According to HSE06, a regular Al-O bond near the interface of amorphous Al2O3 on amorphous SiO2 (0.6 Å into the amorphous Al2O3 from interface 1, total charge 0, reaction: Al-O + H2O → Al-OH + H-O) (remark: one path at one site in one model; the bonds that change differ from those named; an end point may not be fully relaxed; more than one step, with one saddle converged; the path dips below its end; not checked against measurements) has a reverse barrier of 0.30 eV.

At the HSE06-D3(BJ)//r2SCAN+rVV10 level, the reaction GaCl3(g) → GaCl2* + Cl* (dissociative adsorption; the two halves go to opposite ends of two neighbouring dimers) at whichever two nearby dimer atoms give the lowest path (bare Ge and bare Ge) on bare germanium (001) wafer surface, 2×1 reconstructed (lateral cell area of 2.56 nm²) (remark: r2SCAN+rVV10 missed its lab check on barriers; a higher saddle may lie on the way; a lower path may exist; other bonds change too) shows a reverse barrier of 0.70 eV.